Calculated properties

formula  symmetry  functional  result
orthorhombic FeMo₅Ta₆  Immm  r2SCAN  mean atoms-in-molecules (AIM) basin volume for Ta 15.4 Å3; mean atoms-in-molecules (AIM) basin volume for Mo 17.7 Å3; mean atoms-in-molecules (AIM) basin volume for Fe 14.9 Å3
tetragonal EuP₂Pd₂  I4/mmm  r2SCAN  perceptual lightness L* 73; a* value -2; CIELAB yellow-blue coordinate b* 7; CIELAB chroma C* 7
ZnFeAs2O7  P21/c  r2SCAN+U  electron effective mass at 8° from c* 0.35 m0; electron effective mass along a direction 8° from [100] 0.36 m0; electron effective mass along b 0.39 m0
trigonal Ge₂K₂O₇Pb₂  P3̄  HSE06  calculated band gap 4.13 eV
monoclinic MoS₁₀Ta₄  Cm  r2SCAN+rVV10  occupation n_5d per Ta atom 3.8; occupation n_4d per Mo atom 5.1; occupied Mo 4d band centre relative to EF -2.93 eV; occupation n_3p per S atom 4.4; occupied S 3p band centre relative to EF -3.32 eV
YGaSnBr6  P42nm  r2SCAN+rVV10  mean net atomic charge of Y from Bader analysis 2.08 e; mean net atomic charge of Ga from Bader analysis 0.70 e; mean net atomic charge of Sn from Bader analysis 1.24 e; mean net atomic charge of Br from Bader analysis -0.67 e
monoclinic C₁₂H₁₂CdI₂N₂  C2/c  r2SCAN+rVV10  occupation n_2p per N atom 4.1; N 2p-band center vs. VBM (occupied states) -6.76 eV; occupation n_1s per H atom 0.6; H 1s-band center vs. VBM (occupied states) -6.81 eV; occupation n_4d per Cd atom 10; Cd 4d-band center vs. VBM (occupied states) -8.16 eV
tetragonal CoHfScZn  P4mm  r2SCAN  shortest Hf–Co bond length 2.70 Å; shortest Sc–Co bond length 2.80 Å; shortest Hf–Zn bond length 2.85 Å